DFT results

Compound, System, experiment, Functional, Remark, Result
La deposited on Cd2SeTe(001), -, -, r²SCAN with HSE06 band edges, this method failed a lab check: a barrier's change between two contacts on one III–V crystal; this method failed a lab check: a barrier's change between two nitrides or other such compounds on Si or Ge, electron Schottky barrier -0.04 eV; hole Schottky barrier 1.14 eV
interface between Pt(111) and Ta2O5(111), -, "Pt on Ta2O5: Schottky barrier for electrons 0.7 eV (film, in Pt/Ta2O5/HfO2-x/Ti memristor stack)", r²SCAN+rVV10 with HSE06 band edges, -, electron Schottky barrier 1.88 eV
K(110) on ZnF2(110) (rutile structure), -, -, r²SCAN+rVV10 with HSE06 band edges, -, electron Schottky barrier 0.08 eV
interface between Ni(111) and corundum-type Al2O3(11−20), -, "Ni on Al2O3: Schottky barrier for electrons 3.5 eV (approximate, MOCVD film on GaN, reverse bias -1 V, thermal I-V activation energy)", r²SCAN+rVV10 with HSE06 band edges, -, electron Schottky barrier 3.41 eV
phosphorus replacing silicon at the interface of TiC(111) with 4H-SiC(000-1), 3.05×10¹⁴ per cm², -, DFT-HSE06, a nearly equal site gives another shift; the Fermi level reaches a band edge; the cell has a built-in field; an idealized interface; the same calculation in r2SCAN failed its lab check on Si and Ge, electron barrier height -0.06 eV; hole barrier height 3.20 eV
1L-WSe2/Zr0.7Si0.3O2 interface, -, -, r²SCAN with hybrid band edges, a learned potential made the glass; this method failed its lab check, CBO (Zr0.7Si0.3O2 relative to WSe2) 1.121 eV; VBO (WSe2 relative to Zr0.7Si0.3O2) 3.341 eV
P213 CoSi(100) on P-4m2 InGaP2(100) [zincblende (110)], -, -, r²SCAN+rVV10 with HSE06 band edges, this method failed a lab check: a barrier's change between two metals on one substrate, electron Schottky barrier 0.87 eV; hole Schottky barrier 0.91 eV
YbHg(100) [Pm-3m] contact to IrF3(01-12) [R-3c], -, -, r²SCAN+rVV10 with HSE06 band edges, this method failed a lab check: a barrier's change between two metals on one substrate, electron Schottky barrier 2.15 eV; hole Schottky barrier 1.08 eV
ScB12(110) [Fm-3m] contact to AlSb(110) [F-43m], -, -, r²SCAN+rVV10 with HSE06 band edges, this method failed a lab check: a barrier's change between two metals on one substrate, electron Schottky barrier 0.58 eV; hole Schottky barrier 0.97 eV
ZrIr3(110) [Pm-3m] contact to Cu2GeSe3(010) [Cc], -, -, r²SCAN+rVV10 with HSE06 band edges, this method failed a lab check: a barrier's change between two metals on one substrate, electron Schottky barrier 0.01 eV; hole Schottky barrier 0.47 eV
Fm-3m CoSi2(110) on P-1 Mg2V2O7(001), -, -, r²SCAN+rVV10 with HSE06 band edges, this method failed a lab check: a barrier's change between two metals on one substrate, electron Schottky barrier 0.56 eV; hole Schottky barrier 3.66 eV
HfPd3 deposited on InAlP2(001), -, -, r²SCAN with HSE06 band edges, this method failed its lab check, electron Schottky barrier 1.23 eV; hole Schottky barrier 1.00 eV
I4/mmm WSi2(001) on Ia-3 Lu2O3(100), -, -, r²SCAN+rVV10 with HSE06 band edges, this method failed a lab check: a barrier's change between two metals on one substrate, electron Schottky barrier 2.12 eV; hole Schottky barrier 3.60 eV
interface between Al3Sc(111) and LiYF4(101), -, -, r²SCAN+rVV10 with HSE06 band edges, -, electron Schottky barrier 3.28 eV
V2AlC(0001) [P63/mmc] contact to KPrTe2(10-14) [R-3m], -, -, r²SCAN+rVV10 with HSE06 band edges, this method failed a lab check: a barrier's change between two metals on one substrate; 4f levels left out, electron Schottky barrier 0.18 eV; hole Schottky barrier 1.42 eV
NiSi2 deposited on AlGaSb2(001), -, -, r²SCAN with HSE06 band edges, this method failed a lab check: a barrier's change between two contacts on one III–V crystal; this method failed a lab check: a barrier's change between two nitrides or other such compounds on Si or Ge, electron Schottky barrier 0.52 eV; hole Schottky barrier 0.33 eV
Ta(110) [Im-3m] contact to Mg3BN3(10-10) [P63/mmc], -, -, r²SCAN+rVV10 with HSE06 band edges, this method failed a lab check: a barrier's change between two metals on one substrate, electron Schottky barrier 0.67 eV; hole Schottky barrier 1.91 eV
ScNi2Ga deposited on c-BN(001), -, -, r²SCAN with HSE06 band edges, this method failed its lab check, electron Schottky barrier 2.68 eV; hole Schottky barrier 3.10 eV
Rh3Se8 on β-Ga2O3(001), -, -, r²SCAN with HSE06 band edges, this method failed its lab check, electron Schottky barrier 1.19 eV; hole Schottky barrier 3.00 eV
1L-antimonene supported on graphite, -, -, r²SCAN+rVV10 with HSE06 band edges, "this method failed a lab check: a barrier's change between two contacts, against spectra", electron Schottky barrier 1.197 eV; hole Schottky barrier 0.272 eV
interface between Pt(001) and baddeleyite-type HfO2(001), -, "Pt on HfO2: Schottky barrier for electrons 3.3 eV (film, from band gap minus valence band offset, XPS)", r²SCAN+rVV10 with HSE06 band edges, -, electron Schottky barrier 2.42 eV
Cu3Au(111) on ZnO(10−10) (wurtzite structure), -, -, r²SCAN+rVV10 with HSE06 band edges, -, electron Schottky barrier 0.35 eV
interface between TiN(001) and layered boron nitride-type BN(0001), -, -, r²SCAN+rVV10 with HSE06 band edges, -, electron Schottky barrier 1.49 eV
interface between Ti(0001) and ZnF2(110), -, -, r²SCAN+rVV10 with HSE06 band edges, -, electron Schottky barrier 0.96 eV